Simulation summary

Within EAM (force field), Ni3Al [Fm-3m, no. 225] is found to have a lowest optical phonon at the zone centre (negative if imaginary) of 184.7 cm⁻¹.

Within DFT (LDA), Rb2LiInF6 [Fm-3m, no. 225] is found to have a lowest optical phonon at the zone centre (negative if imaginary) of 94.62 cm⁻¹.

Within SevenNet-0 (machine-learned potential), Pt4Si3Ge [Pm, no. 6] is found to have a lowest optical phonon at the zone centre (negative if imaginary) of -28.21 cm⁻¹.

Within optB88-vdW, rock salt InSe (under biaxial strain of +1.5% in the (001) plane) is found to have a lowest optical phonon at the zone centre (negative if imaginary) of 73.85 cm⁻¹.

Within PET-MAD-S 1.6 (machine-learned potential), Cd4HgSSe4 [R3m, no. 160] is found to have a lowest optical phonon at the zone centre (negative if imaginary) of 20.10 cm⁻¹.

SbSCl [P3m1] was studied in r²SCAN+D3(BJ), where its lowest optical phonon at the zone centre (negative if imaginary) equals 85.37 cm⁻¹.

Within DFT-PBEsol, K3HCl2 [P-3m1] (-1.5% uniaxial strain along [11-20]) is found to have a lowest optical phonon at the zone centre (negative if imaginary) of 66.07 cm⁻¹, a mean electronic relative permittivity of 2.517 and a long-wavelength refractive index (mean over directions) of 1.587.

NbTa3 [Immm, no. 71] (pressurized to 8 GPa) was studied in DFT-r2SCAN, where its lowest optical phonon at the zone centre (negative if imaginary) equals 105.9 cm⁻¹.